Simulation summary

At the r2SCAN level, FeMn (space group Pmma, no. 51) shows a mean Bader basin volume V_Bader of Mn of 13.0 Å3 and a mean Bader basin volume V_Bader of Fe of 13.8 Å3.